In3SnO6 [R-3] by r²SCAN → average self-force constant of In 193 N/m, average self-force constant of Sn 342 N/m, average self-force constant of O 143 N/m
SmPO<sub>4</sub> [P6<sub>4</sub>22] by r²SCAN → average self-force constant of Sm 211 N/m, average self-force constant of P 1043 N/m, average self-force constant of O 343 N/m
SrIr<sub>2</sub>B<sub>2</sub> [Fddd] by r²SCAN → average self-force constant of Sr 97 N/m, average self-force constant of Ir 305 N/m, average self-force constant of B 193 N/m
CaMg<sub>5</sub>Bi<sub>4</sub> [P-3m1] by r2SCAN+rVV10 → average self-force constant of Ca 50 N/m, average self-force constant of Mg 57 N/m, average self-force constant of Bi 83 N/m
Li<sub>2</sub>WO<sub>4</sub>-I by r²SCAN → average self-force constant of Li 71 N/m, average self-force constant of W 1087 N/m, average self-force constant of O 285 N/m
LuY<sub>3</sub>O<sub>6</sub> [C2] by r²SCAN → average self-force constant of Lu 254 N/m, average self-force constant of Y 251 N/m, average self-force constant of O 168 N/m
Mn<sub>3</sub>B<sub>4</sub> [Immm] by r²SCAN → average self-force constant of Mn 236 N/m, average self-force constant of B 250 N/m
rutile MoO2 [P42/mnm] by r2SCAN+U → average self-force constant of Mo 396 N/m, average self-force constant of O 192 N/m